{"compound": "the transition state for diffusion of Si into the Rh(111) surface", "system": "1.8 Si atoms/nm², between its most stable site on the surface and that 2.15 to 4.3 Å deep", "method": "rev-vdW-DF2", "remark": "the saddle leads to a state with a displaced host atom", "height of Si above the clean surface's top atoms [Å]": -0.29, "distance from Si to the nearest Rh [Å]": 2.22, "Bader charge of Si [e]": 1.13}